Calculated properties

We ran r2SCAN+rVV10 on a neutral vacant Ta site in intermetallic TaNbCo4 (P-6m2) (36 atoms per supercell) and found that its average DOS within approximately ±0.4 eV of the Fermi level is 1.134 states/eV per atom, its spin polarisation near the Fermi level is -18.97 %, its cell spin magnetic moment is 40.17 μB and its largest local spin magnetic moment μ_spin is 1.752 μB. When the yttrium rhodium tin phosphide YRh5SnP2 (P4/mmm) is calculated with HSE06, the average DOS within approximately ±0.4 eV of the Fermi level is 0.254 states/eV per atom. We ran r2SCAN-L on a Mg dopant on an In site in indium tin antimonide InSnSb (P6_3mc) (25% Mg doping) and found that its average DOS within approximately ±0.4 eV of the Fermi level is 0.351 states/eV per atom. We ran PBEsol on a W dopant on a Zr site in hafnium zirconium niobium nitride Hf3Zr3NbN8 (R-3m) (site fraction 1/6) and found that its average DOS within approximately ±0.4 eV of the Fermi level is 0.291 states/eV per atom. When Ga substituting for Sn (site 3 of 3) in NbSn3S7Se (P3m1) (1 in 9) is calculated with HSE06+D3(BJ), the average DOS within approximately ±0.4 eV of the Fermi level is 0.273 states/eV per atom. When the zirconium tungsten molybdenum sulfide ZrWMo2S8 (P3m1) is calculated with LDA, the average DOS within approximately ±0.4 eV of the Fermi level is 0.146 states/eV per atom. When a neutral vacant In site in intermetallic Zr6AgIn (Pm-3) (32 atoms per supercell) is calculated with r2SCAN, the average DOS within approximately ±0.4 eV of the Fermi level is 1.034 states/eV per atom. When a Li dopant on a Ni site in B20 nickel monosilicide (site fraction 1/16) is calculated with HSE06, the average DOS within approximately ±0.4 eV of the Fermi level is 0.268 states/eV per atom. We ran HSE06 on neutral Sn on the In site (site 2 of 4) in intermetallic In9Sn2Bi (P4/mmm) (24 atoms per supercell) and found that its average DOS within approximately ±0.4 eV of the Fermi level is 0.440 states/eV per atom. When a neutral vacant P site in Ti6BP2 (P-62m) (27 atoms per supercell) is calculated with PBEsol, the average DOS within approximately ±0.4 eV of the Fermi level is 0.660 states/eV per atom. We ran r2SCAN+D3(BJ) on a neutral N interstitial defect in intermetallic Ti5NbRu6 (Immm) (24 atoms per supercell) and found that its average DOS within approximately ±0.4 eV of the Fermi level is 0.397 states/eV per atom. We ran optB88-vdW on Hf6VC7 (C2/m) and found that its average DOS within approximately ±0.4 eV of the Fermi level is 0.230 states/eV per atom.